Calculated properties

Crystal & Space group & Case & Method & Remark & Result \\
\hline
wurtzite GaN co-doped with Ca (25% of cation sites) and Si (25% of cation sites) & - & unstressed single-domain crystal, disorder represented by a single Ga$_{24}$Ca$_{12}$Si$_{12}$N$_{48}$ quasirandom cell & r²SCAN+rVV10 & not checked against measurements & 33 component of the piezoelectric stress tensor e 1.26 C/m2; 31 component of the piezoelectric stress tensor e -0.37 C/m2; 15 component of the piezoelectric stress tensor e -0.22 C/m2; e31,f piezoelectric coefficient of a substrate-clamped film -0.88 C/m2 \\
uncharged aqueous species [WOCl(OH)$_{2}$(H$_{2}$O)$_{2}$] & - & octahedrally coordinated, doublet spin state & B3LYP-D4/C-PCM with 12 explicit outer waters & - & mean distance from tungsten to the coordinated chlorine atoms 2.468 Å; average tungsten–oxo bond length 1.720 Å; average tungsten–hydroxide bond distance 1.957 Å; average W–O$_{w}$ bond distance 2.260 Å; number of H-bonds donated by the solute to the outer waters 5; number of hydrogen bonds donated to the solute by outer-shell water molecules 3 \\
wurtzite ZnO & - & N at an interstitial site ($\mathrm{N_{i}}$), charge +2, spin 1/2, about Cs symmetry, nucleus: O with 1 N at 1.36 Å and 1 Zn at 2.04 Å, 1.36 Å from the atom with the most spin & hybrid DFT (HSE06) & this charge is never the stable one & a$_{iso}$(¹⁷O) -17.3 MHz; ¹⁷O anisotropic hfi parameter (A∥ − a)/2 -25.3 MHz; ¹⁷O NQCC -11.4 MHz; η$_{Q}$ 0.08; local spin population from Voronoi analysis 0.131 electrons; s-orbital spin population in the atom's PAW sphere 0.003 electrons \\
Al3Sc & Pm-3m & free-standing 0.46 nm diameter [100] nanowire, 4 atoms per repeat, as Al3Sc, 300 K, current along the wire & PBEsol on rescaled r²SCAN geometries & not checked against measurements & ballistic Landauer conductance 3.06 G₀; ballistic conductance per unit cross-sectional area 1.43 ×10¹⁵ S/m²; (G$_{bal}$/A)/(G$_{bal}$/A)_bulk 2.45; σ/σ$_{bulk}$ (same constant τ) 1.06; G↑/(G↑ + G↓) in the ballistic limit (↑ = majority spin) 53 % \\
Mg-doped wurtzite ZnS with Mg on 8.33% of cation sites & - & fully relaxed, single Zn$_{44}$Mg$_{4}$S$_{48}$ SQS & hybrid DFT (HSE06) & not checked against measurements & kt2 (electromechanical coupling) 0.4 % \\
hydroxylated α-Al2O3(0001), with 15.3 bridging OH per nm² & - & surface O atom (bonded to Al, and to B of the adsorbate; 0.3 Å above the adsorbate-free surface's top heavy atom) beside the adsorbed product of the step O-H* + BCl3 → O-BCl2* + HCl, coverage 0.73 per nm² & r²SCAN ΔSCF on r²SCAN+rVV10 geometries & its lab check passed, but had no case like this; the product may have lower forms & O 1s core-level binding energy (CLBE, from the surface's pre-adsorption vacuum level, aligned to one measured peak) 536.18 eV; binding energy offset of the oxygen 1s photoemission peak from the substrate's own peak 1.94 eV; initial-state term of ΔE$_{B}$(O 1s) relative to the substrate line 1.63 eV; final-state term of ΔE$_{B}$(O 1s) relative to the substrate peak 0.31 eV \\
low quartz (SiO$_{2}$) & - & Sc substitutional on Si ($\mathrm{Sc_{Si}}$) & hybrid DFT (HSE06) & less sure for a partly filled d or f shell; the host's gap may be too narrow; not checked against measurements & (0/-1) acceptor level above the valence band 1.48 eV; (0/-1) acceptor level below the conduction band 6.35 eV \\
bond scission of adsorbed H$_{2}$O that gives OH* and H* on molybdenum (321) & - & - & harmonic transition-state theory on r²SCAN+rVV10//rev-vdW-DF2 & the same calculation in rev-vdW-DF2 missed its lab check on barriers & log10 of the forward rate constant in s⁻¹ at 200 °C 10.0; log10 of the forward rate constant in s⁻¹ at 300 °C 10.4; log10 of the forward rate constant in s⁻¹ at 400 °C 10.7; common logarithm of the rate constant of the back reaction in s⁻¹ per site, at 300 °C and unit coverages -6.4; reactive sticking coefficient at 300 °C (log10) 0.0 \\
the reaction MoOBr4* → MoOBr3* + Br* on Mo/N-terminated β-Mo2N(001) & - & - & RPBE//rev-vdW-DF2 & - & forward activation barrier from the adsorbed reactant 0.02 eV; transition-state energy relative to the gas-phase reactant -4.37 eV \\
a-HfO$_{2}$ with a surface OH coverage of 6.7 per nm² & - & reaction AlMe3 → AlMe2* + Me* (AlMe3 = trimethylaluminium), 1.19 nm² of surface per supercell & r²SCAN+rVV10 & not checked against measurements; one patch of a glass that a learned potential made & ΔE, separated reactants → adsorbed products -1.78 eV \\
cubic RuAl & #221 & W substitutional on Al ($\mathrm{W_{Al}}$) & PBEsol + defect scattering theory & not checked against measurements & dilute-limit defect resistivity per at.% 4.41 μΩ cm per at.% \\
MgAl$_{2}$O$_{4}$ spinel & - & C substitutional on Al ($\mathrm{C_{Al}}$) & DFT (r2SCAN) & - & distance between C and its nearest neighbor O in the +1 charge state 1.28 Å; carbon displacement from the lattice site in the +1 charge state 1.04 Å \\
RhF$_{6}$ adsorbed on the Al/Rh-terminated RhAl(110) surface & - & - & detailed balance with unit sticking on rev-vdW-DF2 & this method missed its lab check on binding energies; some starts fell apart, so it may be short-lived & desorption rate constant at 200 °C, log10(k/s⁻¹) -41.4; desorption rate constant at 300 °C, log10(k/s⁻¹) -31.5; desorption rate constant at 400 °C, log10(k/s⁻¹) -24.6 \\
SiHF$_{3}$(ads) → SiF$_{3}$(ads) + H(ads) on Si-terminated C54-phase TiSi$_{2}$(111) & - & - & r²SCAN+rVV10//rev-vdW-DF2 & the same calculation in rev-vdW-DF2 missed its lab check; DFT didn't follow the whole path & transition-state energy relative to the gas-phase reactant 0.00 eV \\
monoclinic ScAl$_{7}$N$_{8}$ & #8 & Co at an interstitial site ($\mathrm{Co_{i}}$), ordered compound, μ$_{i}$ set to the pure elements & r²SCAN with HSE06 band edges & a lower state may be missing; not checked against measurements & energy of defect formation with the Fermi level at the gap centre 4.18 eV; equilibrium charge state for a mid-gap Fermi level 1 e \\
gas-phase dissociation AlCl(NEtMe) → AlCl + NEtMe & - & - & B2GP-PLYP-D3(BJ)//ωB97X-D3(BJ) & not checked against measurements & bond dissociation energy D_0 1.92 eV \\